DFT results

## amorphous oxide of In and Zn in the atomic ratio 1:2, In atom (with a share of the trapped electrons; neighbours O at 2.07, 2.08 and 2.32 Å; nearest metal In at 2.79 Å; 3.04 Å from the defect) at interstitial H (charge -1; as a hydroxyl; nearest metals Zn at 2.3 Å, Zn at 2.4 Å, In at 2.8 Å, Zn at 3.0 Å and In at 3.0 Å)
DFT-r2SCAN results
remark: not checked against measurements; a learned potential made the glass; it may ionize in a larger cell; metals trap two of the electrons, and in HSE06 such forms are almost never as stable as charge +1; without the cell's charged background, about 0.2 eV higher per unit of positive charge; with the core hole its sign may differ
initial-state In 1s core-level binding energy shift relative to the In average in the defect-free film: 0.51 eV
In 1s BE shift (initial state only, same atom, defective minus pristine): 0.74 eV

## a-InGaZnO (In:Ga:Zn = 10:1:1), In atom (bonded to 5 O; 3.80 Å from the defect) at interstitial H (charge -1; as a hydroxyl; nearest metals Ga at 2.4 Å, In at 2.6 Å, In at 2.7 Å, In at 2.7 Å and In at 3.2 Å)
DFT-r2SCAN results
remark: not checked against measurements; a learned potential made the glass; metals trap two of the electrons, and in HSE06 such forms are almost never as stable as charge +1; includes a lasting rearrangement of the glass; without the cell's charged background, about 0.2 eV higher per unit of positive charge; with the core hole its sign may differ
initial-state In 1s core-level binding energy shift relative to the In average in the defect-free film: 0.01 eV
In 1s BE shift (initial state only, same atom, defective minus pristine): -0.05 eV

## amorphous-phase In2O3, In atom (bonded to 6 O; 3.16 Å from the defect) at an O vacancy holding two H (charge +2; as one H on metal and a hydroxyl; the missing O was bonded to 3 In; nearest metals In at 2.2 Å, In at 2.3 Å, In at 2.4 Å, In at 3.2 Å and In at 3.2 Å)
DFT-r2SCAN results
remark: not checked against measurements; a learned potential made the glass; without the cell's charged background, about 0.2 eV higher per unit of positive charge; with the core hole its sign may differ
initial-state In 1s core-level binding energy shift relative to the In average in the defect-free film: 0.07 eV
In 1s BE shift (initial state only, same atom, defective minus pristine): 0.00 eV

## amorphous oxide of In and Ga in the atomic ratio 2:1, In atom (neighbours O at 2.06, 2.11, 2.17, 2.18, 2.36 and 2.39 Å; nearest metal Ga at 3.16 Å; 2.43 Å from the defect) at interstitial H (charge +1; as a hydroxyl; nearest metals In at 2.4 Å, In at 2.4 Å, In at 3.0 Å, Ga at 3.1 Å and Ga at 3.1 Å)
DFT-r2SCAN results
remark: not checked against measurements; a learned potential made the glass; without the cell's charged background, about 0.2 eV higher per unit of positive charge; with the core hole its sign may differ
initial-state In 1s core-level binding energy shift relative to the In average in the defect-free film: -0.19 eV
In 1s BE shift (initial state only, same atom, defective minus pristine): -0.41 eV

## amorphous oxide of In and Zn in the atomic ratio 1:1, In atom (bonded to 5 O; to 6 O without the defect; 2.46 Å from the defect) at an O vacancy with one H 4.6 Å away (charge -1; as H on metal; the missing O was bonded to 3 In and 1 Zn; the metals nearest to the vacant site are In at 1.7 Å, In at 2.3 Å, In at 2.5 Å, In at 2.5 Å and Zn at 3.5 Å)
DFT-r2SCAN results
remark: not checked against measurements; a learned potential made the glass; it may ionize in a larger cell; metals trap two of the electrons, and in HSE06 such forms are almost never as stable as charge +1; without the cell's charged background, about 0.2 eV higher per unit of positive charge; with the core hole its sign may differ
initial-state In 1s core-level binding energy shift relative to the In average in the defect-free film: 0.12 eV
In 1s BE shift (initial state only, same atom, defective minus pristine): 0.25 eV

## amorphous oxide of In and Ga in the atomic ratio 1:1, In atom (bonded to 5 O; 3.95 Å from the defect) at interstitial H (charge +1; as a hydroxyl; nearest metals Ga at 2.4 Å, Ga at 2.4 Å, In at 2.8 Å, In at 2.9 Å and Ga at 3.0 Å)
DFT-r2SCAN results
remark: not checked against measurements; a learned potential made the glass; includes a lasting rearrangement of the glass; without the cell's charged background, about 0.2 eV higher per unit of positive charge; with the core hole its sign may differ
initial-state In 1s core-level binding energy shift relative to the In average in the defect-free film: 0.49 eV
In 1s BE shift (initial state only, same atom, defective minus pristine): 0.13 eV

## amorphous oxide of In and Zn in the atomic ratio 2:1, In atom (bonded to 5 O; to 6 O without the defect; 2.36 Å from the defect) at an O vacancy with one H 3.1 Å away (charge -1; as H on metal; the missing O was bonded to 3 In; the metals nearest to the vacant site are In at 1.5 Å, In at 2.1 Å, In at 2.4 Å, Zn at 2.4 Å and In at 3.6 Å)
DFT-r2SCAN results
remark: not checked against measurements; a learned potential made the glass; it may ionize in a larger cell; metals trap two of the electrons, and in HSE06 such forms are almost never as stable as charge +1; includes a lasting rearrangement of the glass; without the cell's charged background, about 0.2 eV higher per unit of positive charge; with the core hole its sign may differ
initial-state In 1s core-level binding energy shift relative to the In average in the defect-free film: 0.43 eV
In 1s BE shift (initial state only, same atom, defective minus pristine): 0.74 eV

## a-InGaZnO (In:Ga:Zn = 3:2:1), In atom (bonded to 5 O; to 6 O without the defect; 3.44 Å from the defect) at an O vacancy holding one H (charge -1; as H on metal; the missing O was bonded to 2 In and 2 Ga; nearest metals Ga at 1.7 Å, Ga at 1.9 Å, In at 2.9 Å, In at 3.4 Å and In at 3.4 Å)
DFT-r2SCAN results
remark: not checked against measurements; a learned potential made the glass; it may ionize in a larger cell; metals trap two of the electrons, and in HSE06 such forms are almost never as stable as charge +1; includes a lasting rearrangement of the glass; without the cell's charged background, about 0.2 eV higher per unit of positive charge; with the core hole its sign may differ
initial-state In 1s core-level binding energy shift relative to the In average in the defect-free film: 0.38 eV
In 1s BE shift (initial state only, same atom, defective minus pristine): 0.25 eV

## a-InGaZnO (In:Ga:Zn = 1:1:4), In atom (bonded to 5 O; to 6 O without the defect; 2.41 Å from the defect) at an O vacancy (charge 0; the missing O was bonded to 1 In and 3 Zn; nearest metals Zn at 1.5 Å, Zn at 1.6 Å, Zn at 1.6 Å, In at 2.4 Å and Zn at 3.6 Å)
DFT-r2SCAN results
remark: not checked against measurements; a learned potential made the glass; with the core hole its sign may differ
initial-state In 1s core-level binding energy shift relative to the In average in the defect-free film: -0.23 eV
In 1s BE shift (initial state only, same atom, defective minus pristine): 0.43 eV

## amorphous oxide of In and Ga in the atomic ratio 1:5, In atom (bonded to 6 O; 3.21 Å from the defect) at interstitial H (charge +1; as a hydroxyl; nearest metals Ga at 2.5 Å, In at 2.6 Å, Ga at 2.6 Å, In at 2.6 Å and Ga at 2.7 Å)
DFT-r2SCAN results
remark: not checked against measurements; a learned potential made the glass; without the cell's charged background, about 0.2 eV higher per unit of positive charge; with the core hole its sign may differ
initial-state In 1s core-level binding energy shift relative to the In average in the defect-free film: 0.37 eV
In 1s BE shift (initial state only, same atom, defective minus pristine): 0.12 eV

## amorphous oxide of In and Ga in the atomic ratio 3:1, In atom (with a share of the trapped electrons; neighbours O at 2.10, 2.16, 2.17, 2.23 and 2.36 Å; nearest metal In at 3.21 Å; 2.29 Å from the defect) at an O vacancy (charge 0; the missing O was bonded to 4 In; nearest metals In at 1.7 Å, In at 2.3 Å, In at 2.6 Å, In at 2.7 Å and Ga at 2.9 Å)
DFT-r2SCAN results
remark: not checked against measurements; a learned potential made the glass; it may ionize in a larger cell; with the core hole its sign may differ
initial-state In 1s core-level binding energy shift relative to the In average in the defect-free film: 0.25 eV
In 1s BE shift (initial state only, same atom, defective minus pristine): 0.28 eV

## amorphous oxide of In and Ga in the atomic ratio 1:2, In atom (with a share of the trapped electrons; neighbours O at 2.13 and 2.17 Å; nearest metal Ga at 2.98 Å; 1.79 Å from the defect) at an O vacancy (charge 0; the missing O was bonded to 2 In and 2 Ga; nearest metals In at 1.8 Å, Ga at 2.1 Å, Ga at 2.1 Å, In at 2.6 Å and Ga at 3.3 Å)
DFT-r2SCAN results
remark: not checked against measurements; a learned potential made the glass; with the core hole its sign may differ
initial-state In 1s core-level binding energy shift relative to the In average in the defect-free film: 0.21 eV
In 1s BE shift (initial state only, same atom, defective minus pristine): -0.24 eV

## a-InGaZnO (In:Ga:Zn = 1:1:2), In atom (bonded to 5 O; 2.60 Å from the defect) at two interstitial H from a split H2 (charge 0; as one H on metal and a hydroxyl; the metals nearest to either H are Zn at 1.6 Å, Zn at 2.5 Å, In at 2.6 Å, In at 2.6 Å and In at 2.8 Å)
DFT-r2SCAN results
remark: not checked against measurements; a learned potential made the glass; with the core hole its sign may differ
initial-state In 1s core-level binding energy shift relative to the In average in the defect-free film: 0.12 eV
In 1s BE shift (initial state only, same atom, defective minus pristine): 0.37 eV

## amorphous In-Zn oxide (In:Zn = 1:5), In atom (bonded to 4 O; to 5 O without the defect; 2.71 Å from the defect) at an O vacancy (charge +2; the missing O was bonded to 3 In and 1 Zn; nearest metals In at 2.3 Å, In at 2.4 Å, In at 2.7 Å, Zn at 2.8 Å and Zn at 3.2 Å)
DFT-r2SCAN results
remark: not checked against measurements; a learned potential made the glass; without the cell's charged background, about 0.2 eV higher per unit of positive charge; with the core hole its sign may differ
initial-state In 1s core-level binding energy shift relative to the In average in the defect-free film: 0.56 eV
In 1s BE shift (initial state only, same atom, defective minus pristine): 0.36 eV

## amorphous In-Zn oxide (In:Zn = 1:3), In atom (bonded to 6 O; to 5 O without the defect; 3.31 Å from the defect) at an O vacancy with one H 3.7 Å away (charge -1; as H on metal; the missing O was bonded to 4 Zn; the metals nearest to the vacant site are Zn at 1.3 Å, Zn at 1.7 Å, Zn at 1.7 Å, Zn at 2.8 Å and In at 3.3 Å)
DFT-r2SCAN results
remark: not checked against measurements; a learned potential made the glass; it may ionize in a larger cell; metals trap two of the electrons, and in HSE06 such forms are almost never as stable as charge +1; includes a lasting rearrangement of the glass; without the cell's charged background, about 0.2 eV higher per unit of positive charge; with the core hole its sign may differ
initial-state In 1s core-level binding energy shift relative to the In average in the defect-free film: 0.01 eV
In 1s BE shift (initial state only, same atom, defective minus pristine): -0.04 eV

## a-InGaZnO4 model prepared by cooling at 3 K/ps, In atom (bonded to 5 O; to 6 O without the defect; 1.96 Å from the defect) at an O vacancy with one H 2.9 Å away (charge -1; as H on metal; the missing O was bonded to 3 In; the metals nearest to the vacant site are In at 1.9 Å, In at 1.9 Å, In at 2.0 Å, Zn at 2.9 Å and Ga at 3.5 Å)
DFT-r2SCAN results
remark: not checked against measurements; a learned potential made the glass; metals trap two of the electrons, and in HSE06 such forms are almost never as stable as charge +1; includes a lasting rearrangement of the glass; without the cell's charged background, about 0.2 eV higher per unit of positive charge; with the core hole its sign may differ
initial-state In 1s core-level binding energy shift relative to the In average in the defect-free film: 0.00 eV
In 1s BE shift (initial state only, same atom, defective minus pristine): 0.62 eV

## a-InGaZnO (In:Ga:Zn = 2:3:1), In atom (bonded to 6 O; 3.65 Å from the defect) at an O vacancy (charge 0; the missing O was bonded to 3 In; nearest metals In at 1.8 Å, In at 2.0 Å, In at 2.5 Å, Zn at 3.4 Å and Ga at 3.5 Å)
DFT-r2SCAN results
remark: not checked against measurements; a learned potential made the glass; with the core hole its sign may differ
initial-state In 1s core-level binding energy shift relative to the In average in the defect-free film: -0.51 eV
In 1s BE shift (initial state only, same atom, defective minus pristine): -0.09 eV

## a-InGaZnO (In:Ga:Zn = 5:1:3), In atom (bonded to 5 O; 3.42 Å from the defect) at two interstitial H from a split H2 (charge 0; as one H on metal and a hydroxyl; the metals nearest to either H are Zn at 1.7 Å, Zn at 2.0 Å, In at 2.5 Å, In at 2.6 Å and In at 2.6 Å)
DFT-r2SCAN results
remark: not checked against measurements; a learned potential made the glass; with the core hole its sign may differ
initial-state In 1s core-level binding energy shift relative to the In average in the defect-free film: -0.03 eV
In 1s BE shift (initial state only, same atom, defective minus pristine): -0.04 eV

## a-InGaZnO (In:Ga:Zn = 3:1:2), In atom (bonded to 5 O; to 6 O without the defect; 2.12 Å from the defect) at an O vacancy (charge 0; the missing O was bonded to 4 In; nearest metals In at 2.0 Å, In at 2.1 Å, In at 2.2 Å, In at 2.6 Å and Ga at 3.5 Å)
DFT-r2SCAN results
remark: not checked against measurements; a learned potential made the glass; includes a lasting rearrangement of the glass; with the core hole its sign may differ
initial-state In 1s core-level binding energy shift relative to the In average in the defect-free film: 0.26 eV
In 1s BE shift (initial state only, same atom, defective minus pristine): 0.16 eV

## a-InGaZnO (In:Ga:Zn = 3:1:1), In atom (bonded to 5 O; to 6 O without the defect; 2.36 Å from the defect) at an O vacancy (charge 0; the missing O was bonded to 2 In and 2 Zn; nearest metals Zn at 1.4 Å, Zn at 1.5 Å, In at 2.4 Å, In at 2.6 Å and Zn at 3.6 Å)
DFT-r2SCAN results
remark: not checked against measurements; a learned potential made the glass; with the core hole its sign may differ
initial-state In 1s core-level binding energy shift relative to the In average in the defect-free film: 0.20 eV
In 1s BE shift (initial state only, same atom, defective minus pristine): 0.35 eV

## a-InGaZnO (In:Ga:Zn = 4:1:1), In atom (bonded to 5 O; 3.04 Å from the defect) at an O vacancy (charge +2; the missing O was bonded to 2 In and 1 Ga; nearest metals Ga at 2.2 Å, In at 2.3 Å, In at 2.4 Å, Zn at 3.0 Å and In at 3.0 Å)
DFT-r2SCAN results
remark: not checked against measurements; a learned potential made the glass; includes a lasting rearrangement of the glass; without the cell's charged background, about 0.2 eV higher per unit of positive charge; with the core hole its sign may differ
initial-state In 1s core-level binding energy shift relative to the In average in the defect-free film: 0.21 eV
In 1s BE shift (initial state only, same atom, defective minus pristine): -0.04 eV